Simulation summary

Si₃N₄ (amorphous, surface NH₂: 4.3 nm⁻², surface NH: 4.3 nm⁻²), etch step (*N)3Si(NH2) + H2O(g) → (*N)2Si(NH2)(OH) + *NH (H2O breaking the Si-N back bond), Si site with initial Si-N bond lengths of 1.72, 1.75, 1.77 and 1.77 Å, cleavage of the 1.77 Å bond, 1.16 nm² surface cell | rev-vdW-DF2//r2SCAN+rVV10 (remark: not checked against measurements; its edge-sharing tetrahedra may be unusually reactive; one patch of a glass that a learned potential made; one site of one small amorphous model; the surface is metastable, as it has a lower form) | ΔE (separated reactants → product) 0.83 eV